Task: estimate the HSE06 result for silicon substituting for arsenic in nickel gallium arsenide (Ni$_7$GaAs$_2$) (I4/mmm) (1/10 substitution).
Answer: DOS within ~0.4 eV of E$_F$ 0.276 states/eV per atom

Task: estimate the PBEsol result for sulfur substituting for selenium (3-fold site) in molybdenum gallium selenide (Mo$_4$GaSe$_8$) (I-4m2) (1/16 substitution) (remark: doubtful: the cells may differ in a second way, such as a distortion that only some of them made, so their differences needn't come from the stated change).
Answer: DOS within ~0.4 eV of E$_F$ 0.457 states/eV per atom, spin polarisation near the Fermi level -7.33 %, net magnetic moment of the simulation cell (spin only) 1.799 μ_B and largest single-site spin moment (m$_{max}$) 0.195 μ_B

Task: estimate the OFR2 result for aluminum substituting for cobalt (site 6 of 7) in Co$_7$Pd$_2$Ni$_5$ intermetallic (P3m1) (4.76% Al doping).
Answer: DOS within ~0.4 eV of E$_F$ 1.180 states/eV per atom, spin polarisation near the Fermi level -65.15 %, net magnetic moment of the simulation cell (spin only) 43.44 μ_B and largest single-site spin moment (m$_{max}$) 1.722 μ_B

Task: estimate the r2SCAN+rVV10 result for Se substituting for P (9-fold site) in Mn3Ru3ZnP4 (P-6m2) (1 in 12).
Answer: DOS within ~0.4 eV of E$_F$ 0.454 states/eV per atom, spin polarisation near the Fermi level -14.21 %, net magnetic moment of the simulation cell (spin only) 26.57 μ_B and largest single-site spin moment (m$_{max}$) 3.151 μ_B

Task: estimate the LDA result for Zr$_{10}$ZnCdPb$_6$ intermetallic (P-31m).
Answer: DOS within ~0.4 eV of E$_F$ 0.764 states/eV per atom

Task: estimate the r2SCAN+SOC result for a neutral rhodium vacancy in La$_3$Rh$_2$ intermetallic (R-3) (supercell size: 30 atoms).
Answer: DOS within ~0.4 eV of E$_F$ 0.824 states/eV per atom

Task: estimate the HSE06 result for Ti3ZnAl (C2/c).
Answer: DOS within ~0.4 eV of E$_F$ 0.644 states/eV per atom

Q: What does r2SCAN+D3(BJ)-ATM give for a neutral copper vacancy in Rh$_3$Cu intermetallic (C2/m) (supercell size: 32 atoms)?
A: The DOS within ~0.4 eV of E$_F$ is 1.394 states/eV per atom.